Calculated properties

compound & space group & case & method & remark & result \\
\hline
Y$_{2}$Co$_{3}$ZnGe$_{4}$ & C222 & Lu dopant on an Y site, 1 in 6 & BEEF-vdW & - & electronic density of states near the Fermi level (within about 0.4 eV) 0.706 states/eV per atom; spin polarisation near the Fermi level -15.59 %; largest atomic spin magnetic moment 0.845 Bohr magnetons \\
Y$_{4}$Sn$_{3}$ & I$\bar{4}$3d & neutral Sn-on-Y antisite, 28-atom cell & DFT-LDA & - & electronic density of states near the Fermi level (within about 0.4 eV) 0.500 states/eV per atom \\
PtPd3Ni4Si8 & Pm & - & DFT (r2SCAN) & - & electronic density of states near the Fermi level (within about 0.4 eV) 0.257 states/eV per atom \\
NbCo$_{2}$ & Fd$\bar{3}$m & Au dopant on a Nb site, 1 in 8 & HISS & doubtful: the cells may be in different spin or electronic states, so their differences needn't come from the stated change & electronic density of states near the Fermi level (within about 0.4 eV) 0.364 states/eV per atom; net spin magnetization integrated over the cell 34.53 Bohr magnetons \\